Task: estimate the LDA result for ordered Ti₂Ge₀.₅Si₀.₅ [I422, tetragonal].
Answer: calculated Eg 0.00 eV

Q: What does HISS give for Ga1 Mn1 Si1 [I4/mmm, tetragonal] (+1% (001) biaxial strain)?
A: The calculated Eg is 0.00 eV.

Q: What does HSE give for Al5 Cu1 [C2/m, monoclinic]?
A: The calculated Eg is 0.00 eV.

Task: estimate the r²SCAN+rVV10 result for Ge1 Se6 Si1 Zn2 [R3, rhombohedral].
Answer: calculated Eg 0.57 eV

Task: estimate the GW (G₀W₀@r²SCAN) result for ZrSn2S3Se3 [P3m1] (-0.75% uniaxial strain along [11-20]).
Answer: calculated Eg 1.37 eV

Q: What does r²SCAN-L give for Ga1 La1 Pd2 [R3̄m, rhombohedral]?
A: The calculated Eg is 0.00 eV.

Q: What does GW (G₀W₀@r²SCAN) give for Au1 C4 N4 Rb3 [R3c, rhombohedral] (using the K₃AuC₄N₄ cell parameters)?
A: The calculated Eg is 6.78 eV.

In the lab, As2S3 (phase not stated) shows a band gap of 2.44 eV.
Task: estimate the M06-SX result for anorpiment (As2S3) [P-1].
Answer: calculated Eg 2.88 eV

Experimentally, AlSb (F-43m) has a band gap of 1.65 eV (indirect).
Task: estimate the DSH result for zinc-blende AlSb.
Answer: calculated Eg 1.86 eV

Q: What does r²SCAN give for Ba2 Pt1 Si1 [R3m, rhombohedral]?
A: The calculated Eg is 0.00 eV.

Task: estimate the LDA result for MgCd2ZnS4 [P-42m].
Answer: calculated Eg 1.68 eV

Q: What does HSE give for La1 Pt1 Sn1 [P6̄m2, hexagonal] (-3.6% (112̄0) biaxial strain)?
A: The calculated Eg is 0.00 eV.